iodine loss from adsorbed CH3CH2I (CH3CH2I* → C2H5* + I*) on the Ru(0001) slab carrying 1.9 preadsorbed C5H4Me groups per nm², 1.59 nm² cell / rev-vdW-DF2 (remark: this method missed its lab check on clean surfaces' barriers; any barrier to entering the layer is left out; further bonds break past the saddle) / TS energy vs. gas-phase reactant: -1.10 eV